First-principles data

Q: What does MACE-MPA-0 (machine-learned potential) give for L1₂-ordered Pt3Ag (remark: without LO-TO splitting)?
A: The highest zone-center phonon frequency is 177 cm⁻¹.

Task: estimate the HSE result for Cd5S3Se2 (I-4m2, no. 119) (ε = +2% along [001], all other strain components zero) (remark: without LO-TO splitting).
Answer: highest zone-center phonon frequency 279 cm⁻¹

Q: What does rVV10 give for LiH4WNS4 (I-4, no. 82) (remark: without LO-TO splitting)?
A: The highest zone-center phonon frequency is 3246 cm⁻¹.

Q: What does GGA-PBEsol give for SrIr2As2 (I4/mmm, no. 139) (remark: without LO-TO splitting)?
A: The highest zone-center phonon frequency is 265 cm⁻¹.

Task: estimate the HSE result for Pd2CuSn (I4/mmm, no. 139) (biaxially strained by -3% in the (010) plane) (remark: without LO-TO splitting).
Answer: highest zone-center phonon frequency 197 cm⁻¹

Q: What does GGA-PBEsol give for RbLi2As (R-3m, no. 166) (remark: without LO-TO splitting)?
A: The highest zone-center phonon frequency is 432 cm⁻¹.

Task: estimate the PET-OMat-S (machine-learned potential) result for Hf2V3Pt (R-3m) (remark: without LO-TO splitting).
Answer: highest zone-center phonon frequency 318 cm⁻¹

Task: estimate the r²SCAN result for Cs4BiAsSb4 (Fmm2, no. 42) (cell parameters taken from Fr4BiAsSb4) (remark: without LO-TO splitting).
Answer: highest zone-center phonon frequency 233 cm⁻¹

Task: estimate the r²SCAN result for Y3LuCo4 (Cm, no. 8) (pressurized to 5 GPa) (remark: without LO-TO splitting).
Answer: highest zone-center phonon frequency 275 cm⁻¹

Q: What does SevenNet-0 (machine-learned potential) give for In4NPAs2 (P3m1, no. 156) ((10-10)-plane biaxial strain: +3%, cell clamped out of plane) (remark: without LO-TO splitting)?
A: The highest zone-center phonon frequency is 446 cm⁻¹.

Q: What does GGA-PBEsol give for CaTl2I4 (C2/m, no. 12) (pressurized to 2 GPa) (remark: without LO-TO splitting)?
A: The highest zone-center phonon frequency is 197 cm⁻¹.

Task: estimate the r²SCAN result for ZrTiNi2Ge4 (P4mm, no. 99) (remark: without LO-TO splitting).
Answer: highest zone-center phonon frequency 272 cm⁻¹

Task: estimate the SevenNet-l3i5 (machine-learned potential) result for LaTiPt2Zn (I-4m2) (+0.75% biaxial strain in the (100) plane) (remark: without LO-TO splitting).
Answer: highest zone-center phonon frequency 200 cm⁻¹

Task: estimate the SevenNet-0 (machine-learned potential) result for Sc2ZrPdPt2 (C2/c) (-1% biaxial strain in the (001) plane) (remark: without LO-TO splitting).
Answer: highest zone-center phonon frequency 198 cm⁻¹

Q: What does LDA give for Pb2CdS3 (P-3m1, no. 164) (remark: without LO-TO splitting)?
A: The highest zone-center phonon frequency is 248 cm⁻¹.

Q: What does GGA-PBEsol give for CoSnCl5F (P1) (at 2 GPa) (remark: without LO-TO splitting)?
A: The highest zone-center phonon frequency is 397 cm⁻¹.